formula, space group, functional, result
Pb5MgSeTe5, "P3m1, No. 156", DFT-HSE06, density 7.648 g/cm³; mean distance to the nearest neighbour 3.140 Å; lattice constant a 4.485 Å; lattice constant c 22.15 Å; mean distance from the Mg site to its 6 nearest neighbours 2.981 Å
BaReF6, R-3m, SevenNet-0 (machine-learned potential), bulk modulus 48 GPa